Calculated properties

r2SCAN+rVV10 run on tetragonal Bi4Rh (P4/nbm) finished: ħω_p (intraband, unscreened) = 4.14 eV, unscreened plasma energy (minimum over polarisation directions) = 4.04 eV, lowest volume plasmon energy E_p = 15.10 eV, solar absorptance α_s (opaque) = 36 %, visible light transmittance of a 10 nm film = 16 %, energy width ΔE of the hyperbolic window = 0.00 eV